We ran DFT (r2SCAN) on cubic Ba2IrZnO6 [Fm-3m] ((001) in-plane biaxial strain of +1%) (remark: not the ground state) and found that its calculated density is 7.796 g/cm³, its mean nearest-neighbour distance is 2.139 angstrom, its shortest O nearest-neighbour distance is 1.939 angstrom, its distance from O to its farthest first-shell neighbor is 2.143 angstrom and its strain perpendicular to the (001) plane is -1.106 %.
We ran DFT (PBEsol) on monoclinic ordered TaSi0.5Ge0.5 [P2/m] and found that its calculated density is 12.06 g/cm³, its mean nearest-neighbour distance is 2.589 angstrom, its lattice parameter a is 2.949 angstrom, its b-axis lattice constant is 3.799 angstrom, its c is 5.837 angstrom and its lattice angle β of the conventional cell is 103.2 deg.
We ran DFT (r2SCAN) on MgLu2O4 [Imma] and found that its calculated density is 7.861 g/cm³, its mean nearest-neighbour distance is 2.121 angstrom, its lattice parameter a is 6.377 angstrom, its b-axis lattice constant is 6.494 angstrom, its c is 8.941 angstrom and its avg. 1NN shell distance (Lu site) is 2.164 angstrom.
In experiments on SrSnF6 (Fm-3m), a = 8.594 Å (ordered ReO3 type, cubic, form listed for 953 K and below). We ran DFT (r2SCAN) on SrSnF6 [Fm-3m] and found that its calculated density is 3.169 g/cm³, its mean nearest-neighbour distance is 2.025 angstrom, its lattice parameter a is 8.756 angstrom and its mean bond length between the Sn site and its 6 nearest neighbours is 1.970 angstrom.
Experiment gives LiGaSe2 (Pna21) a density of 4.24 g/cm³ (single crystal, calculated from X-ray cell). We ran DFT (r2SCAN) on tetragonal lithium gallium selenide (LiGaSe2) [P-4m2] and found that its calculated density is 4.230 g/cm³, its mean nearest-neighbour distance is 2.448 angstrom, its lattice parameter a is 3.907 angstrom, its c is 6.034 angstrom and its mean bond length between the Li site and its 4 nearest neighbours is 2.510 angstrom.
We ran DFT (r2SCAN) on tetragonal BeZnSe2 [P-4m2] and found that its calculated density is 4.855 g/cm³, its mean nearest-neighbour distance is 2.308 angstrom, its mean interatomic distance between zinc and its 4 nearest neighbouring atoms is 2.428 angstrom and its mean interatomic distance between beryllium and its 4 nearest neighbouring atoms is 2.269 angstrom.
We ran DFT (r2SCAN) on monoclinic AuSbO4 [C2/c] and found that its calculated density is 6.389 g/cm³, its mean nearest-neighbour distance is 1.961 angstrom, its lattice parameter a is 8.677 angstrom, its b-axis lattice constant is 7.053 angstrom, its c is 6.515 angstrom and its lattice angle β of the conventional cell is 93.79 deg.
We ran DFT (r2SCAN) on hexagonal NiSnO2 [P63/mmc] (remark: not the ground state) and found that its calculated density is 6.917 g/cm³, its mean nearest-neighbour distance is 2.047 angstrom, its lattice parameter a is 3.076 angstrom, its c is 12.27 angstrom and its mean bond length between the Ni site and its 6 nearest neighbours is 2.044 angstrom.